formula	symmetry	theory	lowest optical phonon at the zone centre (negative if imaginary) [cm⁻¹]
C4H10O	P1	SevenNet-0+D3(BJ) (machine-learned potential)	60.53